Computed values

At the CCSD(T)//PBE0-D3(BJ) level, the gas-phase reaction [La(SiH3)3]2 → 2 La(SiH3)3 (remark: not checked against measurements; a species has a lower, rearranged form) shows a dissociation enthalpy ΔH at 298 K of 341.5 kJ/mol.

At the ωB97M(2)//PBE0-D3(BJ) level, the gas-phase reaction [InCl2(OAc)]2 → 2 InCl2(OAc) (remark: not checked against measurements) shows a dissociation enthalpy ΔH at 298 K of 103.3 kJ/mol.